Computed values

an Al vacancy with added H near the interface of amorphous Al2O3 on amorphous InGaZnO4, 1.8 Å into the amorphous Al2O3 from interface 1 | HSE06 (remark: one site in one model; the passivant doesn't stay bonded at the defect; its depth differs with its charge; not checked against measurements) | Eb (positive if bound) vs. interstitial H 5.2 Å into amorphous Al2O3, EF at the valence band maximum of amorphous InGaZnO4 0.55 eV